Relaxed structures from a DFT study of the reaction O-Zr(NEt2)3* + H2O → O-Zr(NEt2)2(OH)* + HNEt2 (co-reactant's ligand exchange; following O-H* + Zr(NEt2)4 → O-Zr(NEt2)3* + HNEt2; the grafted Zr is bonded to two O of the surface) on hydroxylated monoclinic ZrO2(-111), with 4.5 bridging OH per nm²

They can include metastable forms, forms that only their symmetry keeps from distorting, and reference structures, such as a clean host or a free molecule. Many lattices were held, and may come from another functional. Learned potentials proposed many of the starting structures, and made any amorphous part.

A slab (12 C, 43 H, 3 N, 79 O and 37 Zr atoms), relaxed in r2SCAN+rVV10 with the first 45 atoms held:
174
Lattice="11.9703 0 0 -4.9808 11.1149 0 0 0 30" pbc="T T F"
H 0.136 2.003 6.001
H 6.455 5.707 6.001
H 0.808 9.414 6
H 7.439 2.711 6.131
H 1.79 6.416 6.131
H -3.862 10.115 6.135
O -0.314 2.757 6.399
O 6.005 6.461 6.4
O 0.357 10.167 6.4
O 7.946 3.331 6.665
O 2.297 7.037 6.664
O -3.355 10.739 6.665
O 10.665 0.424 7.316
O 5.014 4.129 7.315
O -0.636 7.834 7.316
O 4.149 0.677 7.63
O 8.146 0.699 7.563
Zr 9.684 2.355 7.648
O -1.501 4.382 7.631
O 2.496 4.404 7.561
Zr 4.033 6.059 7.648
O -3.155 8.109 7.562
O 4.819 8.087 7.63
Zr -1.617 9.764 7.648
Zr 3.741 2.632 8.046
Zr -1.91 6.337 8.046
Zr 4.411 10.042 8.046
Zr 6.226 0.108 8.101
Zr 0.575 3.813 8.1
Zr 6.894 7.518 8.101
O 1.751 2.014 8.175
O 8.07 5.719 8.178
O 2.42 9.424 8.178
Zr 0.501 0.4 8.405
Zr 6.821 4.106 8.405
Zr 1.17 7.811 8.405
O 5.89 2.14 8.743
O 0.24 5.845 8.743
O 6.559 9.55 8.743
O -0.659 2.231 9.026
O 5.661 5.936 9.027
O 0.01 9.641 9.027
O 8.57 3.07 9.241
O 2.919 6.775 9.241
O -2.731 10.48 9.241
O 3.792 2.994 9.991
O -1.847 6.726 10.001
O 4.462 10.426 9.979
O 6.678 0.197 10.313
O 1.033 3.897 10.336
O 7.357 7.594 10.318
O 0.249 0.315 10.546
O 6.568 4.023 10.546
O 0.912 7.725 10.548
Zr 5.562 2.027 10.839
Zr -0.111 5.754 10.895
Zr 6.225 9.445 10.856
O -1.407 4.173 11.016
O 4.916 7.875 11.033
O 4.25 0.46 11.062
Zr -0.281 2.335 11.165
Zr 6.049 6.05 11.159
Zr 2.97 7.253 11.248
Zr 0.402 9.748 11.165
Zr 8.62 3.561 11.251
Zr -2.677 10.939 11.277
O 9.737 1.745 11.401
O 4.079 5.427 11.389
O -1.542 9.137 11.435
Zr 8.446 0.159 11.585
Zr 2.772 3.866 11.583
Zr -2.838 7.553 11.612
O 1.794 1.84 11.899
O 8.114 5.595 11.893
O 2.45 9.286 11.868
O 7.299 1.993 12.11
O 1.651 5.704 12.128
O -3.989 9.381 12.077
O 4.556 2.907 12.434
O 5.2 10.346 12.418
O -1.092 6.602 12.516
O -0.214 2.836 13.186
O 6.072 6.442 13.179
O 0.44 10.199 13.217
O 8.962 3.661 13.38
O 3.309 7.354 13.388
O -2.328 11.003 13.52
O 8.082 0.038 13.701
O 2.429 3.74 13.685
O -3.142 7.49 13.753
Zr 1.512 1.751 14.007
Zr 7.814 5.486 14.015
Zr 2.196 9.166 14.002
O 0.255 0.158 14.244
Zr 7.791 2.096 14.296
O 6.591 3.89 14.345
Zr 2.099 5.778 14.317
Zr -3.663 9.448 14.317
Zr 4.59 3.275 14.365
O 0.909 7.59 14.357
Zr 5.201 10.66 14.431
O 6.336 8.828 14.484
Zr -1.067 6.976 14.59
O 9.826 1.56 14.705
O 5.844 1.502 14.824
Zr -1.366 3.543 14.755
O 0.18 5.176 14.844
O 4.17 5.202 14.772
Zr 4.942 7.25 14.761
Zr -0.554 11.046 14.81
O 3.32 1.751 15.079
O -2.352 5.417 15.067
O 3.931 9.153 15.149
O -1.515 9.085 15.155
O 1.186 10.017 15.735
O 0.333 2.462 15.777
O 6.736 6.395 15.756
O 8.645 3.096 16.044
O 3.057 6.817 16.03
H 7.22 7.148 16.132
H 1.758 10.607 16.238
H 0.839 3.008 16.39
H 8.167 3.842 16.427
H 2.647 7.607 16.401
O -3.831 9.323 16.395
H 11.326 0.713 16.57
O 5.968 10.93 16.632
H 6.755 10.325 16.694
H -0.463 4.588 16.918
H 0.66 8.189 16.939
H 1.959 0.794 17.081
N -1.123 7.117 17.09
H 6.068 1.552 17.182
H 0.889 6.475 17.192
Zr -2.13 9.084 17.292
H 3.226 1.94 17.406
H 9.238 5.835 17.394
N -1.147 11.023 17.386
C 0.276 7.33 17.508
C 2.837 0.962 17.714
C -0.966 4.721 17.879
C -1.759 6.024 17.854
H 0.704 10.285 18.016
H -1.618 3.868 18.08
C 5.777 1.311 18.208
H 7.734 7.309 18.267
C 0.031 11.107 18.273
H 5.176 2.142 18.588
H -0.172 4.729 18.633
H 6.358 9.362 18.577
H 6.68 1.25 18.821
H -1.955 6.341 18.888
C 0.529 7.566 18.996
C 2.375 1.037 19.165
H 1.601 7.714 19.159
C 7.803 7.875 19.207
N -2.962 8.707 19.189
H 1.617 1.822 19.253
H 5.644 7.932 19.334
H -0.265 10.939 19.32
H 0.018 8.453 19.378
C 6.487 8.631 19.376
H 1.923 0.095 19.483
H 0.212 6.721 19.61
H 3.186 1.29 19.853
H 7.897 7.104 19.99
H 6.438 9.165 20.326
H -1.475 9.515 20.398
C -2.333 8.835 20.494
H -1.911 7.862 20.814
H -3.664 10.315 21.394
C -3.21 9.35 21.635
H 7.959 8.648 21.873
H -2.602 9.473 22.536

A slab (12 C, 43 H, 3 N, 79 O and 37 Zr atoms), relaxed in r2SCAN+rVV10 with the first 45 atoms held:
174
Lattice="11.9703 0 0 -4.9808 11.1149 0 0 0 30" pbc="T T F"
H 0.136 2.003 6.001
H 6.455 5.707 6.001
H 0.808 9.414 6
H 7.439 2.711 6.131
H 1.79 6.416 6.131
H -3.862 10.115 6.135
O -0.314 2.757 6.399
O 6.005 6.461 6.4
O 0.357 10.167 6.4
O 7.946 3.331 6.665
O 2.297 7.037 6.664
O -3.355 10.739 6.665
O 10.665 0.424 7.316
O 5.014 4.129 7.315
O -0.636 7.834 7.316
O 4.149 0.677 7.63
O 8.146 0.699 7.563
Zr 9.684 2.355 7.648
O -1.501 4.382 7.631
O 2.496 4.404 7.561
Zr 4.033 6.059 7.648
O -3.155 8.109 7.562
O 4.819 8.087 7.63
Zr -1.617 9.764 7.648
Zr 3.741 2.632 8.046
Zr -1.91 6.337 8.046
Zr 4.411 10.042 8.046
Zr 6.226 0.108 8.101
Zr 0.575 3.813 8.1
Zr 6.894 7.518 8.101
O 1.751 2.014 8.175
O 8.07 5.719 8.178
O 2.42 9.424 8.178
Zr 0.501 0.4 8.405
Zr 6.821 4.106 8.405
Zr 1.17 7.811 8.405
O 5.89 2.14 8.743
O 0.24 5.845 8.743
O 6.559 9.55 8.743
O -0.659 2.231 9.026
O 5.661 5.936 9.027
O 0.01 9.641 9.027
O 8.57 3.07 9.241
O 2.919 6.775 9.241
O -2.731 10.48 9.241
O 3.789 3.007 9.993
O -1.844 6.719 9.998
O 4.471 10.453 9.964
O 6.668 0.202 10.3
O 1.037 3.891 10.337
O 7.359 7.595 10.308
O 6.569 4.033 10.543
O 0.909 7.72 10.544
O 0.248 0.319 10.554
Zr 5.551 2.037 10.837
Zr 6.238 9.437 10.834
Zr -0.091 5.74 10.865
O 4.241 0.465 11.047
O -1.399 4.171 11.021
O 4.914 7.872 10.993
Zr -0.273 2.333 11.194
Zr 6.043 6.05 11.164
Zr 2.976 7.255 11.248
Zr 0.39 9.75 11.15
Zr 8.622 3.574 11.259
Zr -2.69 10.952 11.309
O 9.747 1.74 11.442
O 4.088 5.427 11.42
O -1.544 9.142 11.441
Zr 8.414 0.177 11.539
Zr 2.766 3.854 11.605
Zr -2.859 7.577 11.593
O 2.445 9.291 11.845
O 1.79 1.848 11.94
O 8.11 5.601 11.903
O 7.299 2.015 12.091
O 1.656 5.699 12.128
O -4.011 9.383 12.087
O 4.554 2.903 12.436
O 5.136 10.275 12.374
O -1.077 6.606 12.486
O -0.202 2.87 13.215
O 6.098 6.546 13.177
O 0.471 10.259 13.191
O 9.004 3.668 13.394
O 3.332 7.369 13.387
O -2.317 11 13.51
O 8.095 0.078 13.653
O 2.442 3.746 13.708
O -3.101 7.532 13.702
Zr 7.823 5.533 14.039
Zr 2.217 9.181 13.983
O 0.163 0.176 14.076
Zr 1.531 1.714 14.098
Zr 7.809 2.123 14.304
O 6.605 3.92 14.266
Zr 2.113 5.786 14.321
O 0.933 7.605 14.309
Zr 5.185 10.696 14.296
Zr 4.608 3.305 14.363
Zr -3.684 9.459 14.414
Zr -1.045 6.982 14.457
O 6.335 8.923 14.643
O 9.822 1.54 14.84
Zr -1.34 3.571 14.764
O 0.167 5.227 14.824
O 4.187 5.234 14.784
Zr 4.959 7.266 14.782
Zr -0.513 11.078 14.777
O 5.894 1.537 14.86
O 3.395 1.77 15.062
O -2.329 5.475 15.085
O -1.366 9.096 15.129
O 3.937 9.205 15.144
O 6.732 6.398 15.732
O 1.208 10.001 15.705
O 0.394 2.596 15.763
O 8.607 3.163 16.048
O 3.037 6.851 16.031
H 7.333 7.131 16.07
O -3.245 10.879 16.088
H 1.78 10.571 16.229
O -3.608 8.359 16.304
H 8.125 3.923 16.398
H 2.597 7.639 16.369
H 0.259 2.024 16.523
H -4.094 10.926 16.542
H -0.61 4.725 17.018
Zr -2.019 9.106 17.093
H 6.466 1.098 17.228
H 2.608 1.39 17.319
H 6.474 9.372 17.266
H 0.879 8.03 17.405
H 9.21 6.129 17.549
H 0.808 6.294 17.512
H 4.207 2.011 17.605
N -1.047 7.302 17.646
N -0.947 11.013 17.589
C 3.501 1.226 17.918
C 0.381 7.211 17.94
H 10.101 3.984 18.042
C -1.133 4.789 17.977
H 0.707 9.814 18.02
C -1.824 6.143 18.118
C 6.35 0.728 18.252
C 6.188 9.299 18.319
H 5.256 8.73 18.365
C 0.284 10.764 18.354
H 7.311 0.334 18.598
H -0.375 4.623 18.748
H 7.48 7.615 18.664
H 5.984 10.297 18.726
H 6.115 1.6 18.868
C 7.274 8.593 19.107
N -3.428 9.368 19.105
H -3.671 10.359 19.128
H -2.103 6.263 19.181
C 3.174 1.464 19.393
C 0.734 7.278 19.423
H 0.064 10.632 19.428
H 2.8 2.484 19.522
H 1.814 7.172 19.564
H 2.399 0.785 19.761
H 0.425 8.231 19.862
H 4.043 1.35 20.048
H 0.245 6.476 19.984
H 6.938 8.434 20.139
H -1.608 9.591 20.099
H -2.378 8.025 20.307
C -2.57 9.102 20.283
C -3.131 9.583 21.613
H -3.32 10.66 21.591
H -4.06 9.078 21.882
H -2.409 9.391 22.411

A slab (12 C, 43 H, 3 N, 79 O and 37 Zr atoms), relaxed in r2SCAN+rVV10 with the first 45 atoms held:
174
Lattice="11.9703 0 0 -4.9808 11.1149 0 0 0 30" pbc="T T F"
H 0.136 2.003 6.001
H 6.455 5.707 6.001
H 0.808 9.414 6
H 7.439 2.711 6.131
H 1.79 6.416 6.131
H -3.862 10.115 6.135
O -0.314 2.757 6.399
O 6.005 6.461 6.4
O 0.357 10.167 6.4
O 7.946 3.331 6.665
O 2.297 7.037 6.664
O -3.355 10.739 6.665
O 10.665 0.424 7.316
O 5.014 4.129 7.315
O -0.636 7.834 7.316
O 4.149 0.677 7.63
O 8.146 0.699 7.563
Zr 9.684 2.355 7.648
O -1.501 4.382 7.631
O 2.496 4.404 7.561
Zr 4.033 6.059 7.648
O -3.155 8.109 7.562
O 4.819 8.087 7.63
Zr -1.617 9.764 7.648
Zr 3.741 2.632 8.046
Zr -1.91 6.337 8.046
Zr 4.411 10.042 8.046
Zr 6.226 0.108 8.101
Zr 0.575 3.813 8.1
Zr 6.894 7.518 8.101
O 1.751 2.014 8.175
O 8.07 5.719 8.178
O 2.42 9.424 8.178
Zr 0.501 0.4 8.405
Zr 6.821 4.106 8.405
Zr 1.17 7.811 8.405
O 5.89 2.14 8.743
O 0.24 5.845 8.743
O 6.559 9.55 8.743
O -0.659 2.231 9.026
O 5.661 5.936 9.027
O 0.01 9.641 9.027
O 8.57 3.07 9.241
O 2.919 6.775 9.241
O -2.731 10.48 9.241
O 3.792 2.994 9.99
O -1.847 6.727 10.001
O 4.463 10.427 9.98
O 6.678 0.196 10.314
O 1.032 3.897 10.334
O 7.357 7.594 10.319
O 0.249 0.315 10.546
O 6.568 4.023 10.546
O 0.912 7.725 10.548
Zr 5.562 2.027 10.838
Zr -0.11 5.753 10.893
Zr 6.225 9.446 10.857
O -1.408 4.173 11.015
O 4.916 7.875 11.032
O 4.249 0.46 11.064
Zr -0.282 2.335 11.163
Zr 6.049 6.05 11.158
Zr 2.97 7.253 11.248
Zr 0.402 9.748 11.17
Zr 8.619 3.56 11.25
Zr -2.677 10.94 11.277
O 9.737 1.744 11.401
O 4.079 5.427 11.39
O -1.543 9.137 11.436
Zr 8.446 0.157 11.585
Zr 2.771 3.866 11.582
Zr -2.839 7.554 11.612
O 1.791 1.841 11.898
O 8.113 5.594 11.894
O 2.453 9.285 11.867
O 7.299 1.992 12.108
O 1.65 5.703 12.127
O -3.989 9.382 12.079
O 4.552 2.907 12.431
O 5.203 10.346 12.422
O -1.092 6.599 12.517
O -0.218 2.836 13.185
O 6.072 6.445 13.179
O 0.444 10.196 13.22
O 8.962 3.656 13.379
O 3.309 7.352 13.388
O -2.329 11.008 13.523
O 8.085 0.038 13.701
O 2.428 3.742 13.682
O -3.143 7.489 13.752
Zr 1.508 1.752 14.007
Zr 7.813 5.483 14.014
Zr 2.193 9.164 14.002
O 0.255 0.157 14.261
Zr 7.79 2.094 14.294
O 6.587 3.89 14.336
Zr 2.098 5.776 14.319
Zr -3.659 9.447 14.318
Zr 4.585 3.276 14.362
O 0.909 7.582 14.354
Zr 5.202 10.658 14.435
O 6.34 8.826 14.494
Zr -1.065 6.972 14.584
O 9.827 1.557 14.718
O 5.838 1.505 14.809
Zr -1.367 3.54 14.755
O 4.169 5.203 14.777
Zr 4.941 7.249 14.76
Zr -0.554 11.059 14.821
O 0.18 5.173 14.857
O 3.307 1.76 15.084
O -2.352 5.414 15.062
O -1.508 9.085 15.142
O 3.931 9.151 15.15
O 1.18 9.99 15.735
O 0.338 2.474 15.78
O 6.736 6.388 15.758
O 8.629 3.095 16.043
O 3.048 6.816 16.033
H 7.227 7.139 16.127
H 1.755 10.526 16.29
H 0.853 3.054 16.353
H 8.146 3.84 16.422
H 2.634 7.607 16.399
O -3.807 9.303 16.399
H 11.327 0.675 16.602
H 6.746 10.285 16.714
O 5.964 10.894 16.651
H 2.027 0.814 16.965
H -0.558 4.57 16.952
H 0.654 8.168 17.014
H 6.399 1.179 17.071
N -1.142 7.114 17.098
H 0.866 6.45 17.241
H 3.648 2.756 17.347
Zr -2.092 9.091 17.276
N -1.071 11.054 17.277
H 9.166 5.892 17.378
C 0.249 7.302 17.56
C 2.787 0.795 17.752
C -1.081 4.722 17.9
C -1.832 6.049 17.854
C 6.083 1.04 18.107
C 3.11 2.233 18.14
H 10.21 3.887 18.085
H 0.576 10.089 18.149
C 0.053 11.048 18.241
H 2.172 2.767 18.332
H 7.623 7.792 18.316
H 5.712 2.008 18.445
H 2.308 0.326 18.63
H 6.962 0.792 18.71
H -0.306 4.708 18.673
H -2.032 6.382 18.883
H 3.697 2.288 19.059
C 0.459 7.503 19.061
H 6.602 9.945 19.127
N -2.825 8.889 19.235
H 1.516 7.712 19.253
C 7.861 8.19 19.311
H -0.346 11.081 19.266
H -0.127 8.333 19.466
H 0.188 6.613 19.634
H 5.757 8.505 19.714
C 6.696 9.063 19.766
H 7.934 7.303 19.961
H -1.379 9.836 20.385
C -2.367 9.382 20.523
H 6.823 9.399 20.799
H -3.012 10.202 20.886
H -1.66 7.476 21.285
C -2.259 8.327 21.622
H -3.239 7.951 21.924
H -1.782 8.754 22.509

A slab (12 C, 43 H, 3 N, 79 O and 37 Zr atoms), relaxed in r2SCAN+rVV10 with the first 45 atoms held:
174
Lattice="11.9703 0 0 -4.9808 11.1149 0 0 0 30" pbc="T T F"
H 0.136 2.003 6.001
H 6.455 5.707 6.001
H 0.808 9.414 6
H 7.439 2.711 6.131
H 1.79 6.416 6.131
H -3.862 10.115 6.135
O -0.314 2.757 6.399
O 6.005 6.461 6.4
O 0.357 10.167 6.4
O 7.946 3.331 6.665
O 2.297 7.037 6.664
O -3.355 10.739 6.665
O 10.665 0.424 7.316
O 5.014 4.129 7.315
O -0.636 7.834 7.316
O 4.149 0.677 7.63
O 8.146 0.699 7.563
Zr 9.684 2.355 7.648
O -1.501 4.382 7.631
O 2.496 4.404 7.561
Zr 4.033 6.059 7.648
O -3.155 8.109 7.562
O 4.819 8.087 7.63
Zr -1.617 9.764 7.648
Zr 3.741 2.632 8.046
Zr -1.91 6.337 8.046
Zr 4.411 10.042 8.046
Zr 6.226 0.108 8.101
Zr 0.575 3.813 8.1
Zr 6.894 7.518 8.101
O 1.751 2.014 8.175
O 8.07 5.719 8.178
O 2.42 9.424 8.178
Zr 0.501 0.4 8.405
Zr 6.821 4.106 8.405
Zr 1.17 7.811 8.405
O 5.89 2.14 8.743
O 0.24 5.845 8.743
O 6.559 9.55 8.743
O -0.659 2.231 9.026
O 5.661 5.936 9.027
O 0.01 9.641 9.027
O 8.57 3.07 9.241
O 2.919 6.775 9.241
O -2.731 10.48 9.241
O 3.793 2.995 9.991
O -1.846 6.727 10.001
O 4.463 10.428 9.979
O 6.678 0.197 10.313
O 1.033 3.897 10.335
O 7.357 7.593 10.318
O 0.248 0.316 10.546
O 6.568 4.023 10.546
O 0.912 7.725 10.548
Zr 5.562 2.027 10.838
Zr -0.11 5.754 10.894
Zr 6.224 9.446 10.856
O -1.408 4.174 11.014
O 4.916 7.875 11.032
O 4.249 0.46 11.06
Zr -0.282 2.336 11.164
Zr 6.049 6.05 11.159
Zr 2.971 7.253 11.247
Zr 0.401 9.748 11.165
Zr 8.619 3.561 11.251
Zr -2.677 10.94 11.276
O 9.737 1.745 11.402
O 4.08 5.427 11.391
O -1.542 9.137 11.435
Zr 8.446 0.159 11.585
Zr 2.771 3.866 11.583
Zr -2.839 7.554 11.61
O 1.793 1.842 11.898
O 8.114 5.595 11.893
O 2.451 9.286 11.867
O 7.299 1.993 12.11
O 1.651 5.704 12.128
O -3.99 9.381 12.073
O 4.554 2.905 12.433
O 5.199 10.343 12.42
O -1.092 6.602 12.518
O -0.215 2.842 13.185
O 6.075 6.446 13.181
O 0.441 10.2 13.216
O 8.964 3.663 13.38
O 3.311 7.354 13.387
O -2.329 11.004 13.517
O 8.083 0.039 13.701
O 2.428 3.742 13.685
O -3.142 7.492 13.752
Zr 1.509 1.753 14.006
Zr 7.816 5.486 14.015
Zr 2.198 9.165 13.999
O 0.249 0.162 14.236
Zr 7.79 2.097 14.295
O 6.589 3.889 14.332
Zr 2.101 5.779 14.316
Zr -3.662 9.453 14.311
Zr 4.589 3.275 14.363
O 0.911 7.589 14.351
Zr 5.202 10.662 14.434
O 6.339 8.829 14.494
Zr -1.066 6.978 14.584
O 9.826 1.562 14.711
O 5.845 1.503 14.828
Zr -1.366 3.546 14.755
O 4.17 5.202 14.77
Zr 4.944 7.251 14.761
Zr -0.552 11.048 14.81
O 0.18 5.18 14.85
O 3.319 1.75 15.071
O -2.352 5.422 15.07
O 3.932 9.153 15.148
O -1.513 9.083 15.151
O 1.187 10.01 15.731
O 0.334 2.469 15.778
O 6.731 6.378 15.76
O 8.636 3.098 16.044
O 3.06 6.818 16.029
H 7.221 7.101 16.179
H 1.757 10.596 16.241
H 0.842 3.025 16.38
H 8.157 3.844 16.428
H 2.652 7.609 16.401
O -3.81 9.378 16.382
H 11.299 0.711 16.595
O 5.955 10.922 16.642
H 6.753 10.332 16.709
H -0.525 4.581 16.934
H 0.705 8.127 16.938
H 2.028 0.891 17.097
N -1.117 7.135 17.122
H 6.174 1.45 17.193
H 0.864 6.399 17.156
Zr -2.123 9.101 17.284
H 3.349 1.98 17.415
H 9.209 5.893 17.393
N -1.117 11.038 17.371
C 0.301 7.275 17.504
C 2.921 1.017 17.719
C -1.031 4.726 17.892
C -1.788 6.05 17.869
H 0.688 10.191 18
H -1.708 3.89 18.083
C 5.881 1.204 18.217
H 6.945 8.65 18.266
C 0.059 11.046 18.265
H 5.333 2.062 18.616
H -0.244 4.707 18.652
H 6.785 1.081 18.82
H 7.469 6.319 18.945
H -1.996 6.357 18.903
C 0.613 7.471 18.986
H 1.699 7.502 19.123
N -3.133 8.789 19.107
C 2.484 1.1 19.175
C 7.417 8.474 19.237
H 1.734 1.89 19.276
H -0.253 10.884 19.309
H 0.212 8.407 19.383
H 2.032 0.159 19.498
H 0.221 6.66 19.605
C 7.11 7.045 19.68
H 6.03 6.908 19.787
H 3.308 1.346 19.851
H 6.933 9.174 19.937
H -1.426 9.177 20.238
C -2.409 8.705 20.374
H 7.571 6.804 20.643
H -2.192 7.656 20.647
H -3.335 10.412 21.376
C -3.073 9.371 21.579
H 7.987 8.849 21.881
H -2.384 9.353 22.428

A slab (12 C, 43 H, 3 N, 79 O and 37 Zr atoms), relaxed in r2SCAN+rVV10 with the first 45 atoms held:
174
Lattice="11.9703 0 0 -4.9808 11.1149 0 0 0 30" pbc="T T F"
H 0.136 2.003 6.001
H 6.455 5.707 6.001
H 0.808 9.414 6
H 7.439 2.711 6.131
H 1.79 6.416 6.131
H -3.862 10.115 6.135
O -0.314 2.757 6.399
O 6.005 6.461 6.4
O 0.357 10.167 6.4
O 7.946 3.331 6.665
O 2.297 7.037 6.664
O -3.355 10.739 6.665
O 10.665 0.424 7.316
O 5.014 4.129 7.315
O -0.636 7.834 7.316
O 4.149 0.677 7.63
O 8.146 0.699 7.563
Zr 9.684 2.355 7.648
O -1.501 4.382 7.631
O 2.496 4.404 7.561
Zr 4.033 6.059 7.648
O -3.155 8.109 7.562
O 4.819 8.087 7.63
Zr -1.617 9.764 7.648
Zr 3.741 2.632 8.046
Zr -1.91 6.337 8.046
Zr 4.411 10.042 8.046
Zr 6.226 0.108 8.101
Zr 0.575 3.813 8.1
Zr 6.894 7.518 8.101
O 1.751 2.014 8.175
O 8.07 5.719 8.178
O 2.42 9.424 8.178
Zr 0.501 0.4 8.405
Zr 6.821 4.106 8.405
Zr 1.17 7.811 8.405
O 5.89 2.14 8.743
O 0.24 5.845 8.743
O 6.559 9.55 8.743
O -0.659 2.231 9.026
O 5.661 5.936 9.027
O 0.01 9.641 9.027
O 8.57 3.07 9.241
O 2.919 6.775 9.241
O -2.731 10.48 9.241
O 3.792 2.993 9.99
O -1.845 6.725 10.001
O 4.462 10.428 9.98
O 6.677 0.197 10.314
O 1.032 3.897 10.333
O 7.357 7.594 10.317
O 0.248 0.315 10.545
O 6.567 4.022 10.546
O 0.911 7.724 10.548
Zr 5.562 2.026 10.838
Zr -0.107 5.751 10.889
Zr 6.223 9.447 10.856
O -1.407 4.175 11.016
O 4.917 7.875 11.032
O 4.249 0.459 11.066
Zr -0.283 2.335 11.163
Zr 6.049 6.048 11.159
Zr 2.971 7.254 11.248
Zr 0.401 9.748 11.171
Zr 8.619 3.561 11.252
Zr -2.677 10.937 11.278
O 9.736 1.745 11.401
O 4.079 5.427 11.389
O -1.544 9.134 11.434
Zr 8.444 0.159 11.585
Zr 2.772 3.865 11.582
Zr -2.845 7.555 11.607
O 1.791 1.838 11.898
O 8.114 5.593 11.892
O 2.453 9.286 11.866
O 7.299 1.994 12.111
O 1.651 5.703 12.125
O -3.992 9.381 12.077
O 4.553 2.905 12.431
O 5.202 10.348 12.42
O -1.091 6.601 12.517
O -0.221 2.833 13.184
O 6.076 6.444 13.179
O 0.444 10.194 13.221
O 8.965 3.663 13.383
O 3.312 7.353 13.385
O -2.333 10.997 13.524
O 8.083 0.04 13.7
O 2.424 3.743 13.68
O -3.147 7.486 13.742
Zr 1.504 1.749 14.004
Zr 7.815 5.485 14.017
Zr 2.193 9.165 14.001
O 0.254 0.155 14.265
Zr 7.786 2.094 14.3
O 6.587 3.887 14.328
Zr 2.104 5.776 14.313
O 0.915 7.577 14.342
Zr -3.66 9.441 14.322
Zr 4.586 3.274 14.361
Zr 5.199 10.661 14.432
O 6.337 8.829 14.489
Zr -1.062 6.972 14.562
O 9.824 1.56 14.719
O 5.84 1.503 14.836
Zr -1.369 3.545 14.755
O 0.177 5.173 14.847
O 4.17 5.2 14.763
Zr 4.946 7.251 14.759
Zr -0.558 11.055 14.826
O 3.307 1.757 15.063
O -2.353 5.429 15.081
O -1.51 9.061 15.14
O 3.93 9.154 15.148
O 1.172 9.976 15.736
O 0.336 2.479 15.778
O 6.733 6.383 15.755
O 8.626 3.1 16.043
O 3.08 6.815 16.029
H 7.22 7.111 16.172
H 0.848 3.065 16.348
H 1.74 10.51 16.299
H 8.145 3.847 16.423
H 2.681 7.609 16.403
O -3.808 9.293 16.406
H 11.32 0.676 16.601
O 5.958 10.894 16.645
H 6.741 10.286 16.688
H 2.049 0.95 16.95
H -0.627 4.556 16.941
H 0.81 7.978 16.922
H 0.835 6.237 17.073
H 6.327 1.085 17.218
N -1.063 7.141 17.206
N -1.119 11.06 17.233
H 3.95 2.716 17.293
Zr -2.093 9.07 17.279
H 9.192 5.982 17.471
C 0.382 7.145 17.493
C 2.828 0.892 17.713
C -1.107 4.708 17.911
C -1.787 6.074 17.93
C 3.291 2.304 18.06
H 10.145 3.907 18.092
H 0.393 9.877 18.063
C 6.079 0.767 18.235
H 2.421 2.965 18.154
C -0.055 10.867 18.238
H 2.354 0.47 18.612
H 7.276 9.876 18.628
H 6.971 0.334 18.698
H -0.31 4.629 18.656
H 5.828 1.673 18.788
C 0.848 7.249 18.946
H 3.816 2.337 19.017
H -1.953 6.358 18.978
H 1.928 7.069 18.977
N -2.879 9.062 19.239
H -0.502 10.834 19.245
H 0.67 8.236 19.382
C -4.241 9.503 19.548
H 0.371 6.508 19.593
H 7.11 8.646 19.858
H -1.2 8.204 20.113
H 1.242 0.345 20.371
C -2.167 8.606 20.427
H 8.758 6.705 20.629
C -4.351 10.588 20.619
H 6.58 10.92 20.699
H -1.93 9.455 21.093
C -2.888 7.54 21.255
H -4.04 10.234 21.605
H 8.198 7.94 21.757
H -2.218 7.152 22.027
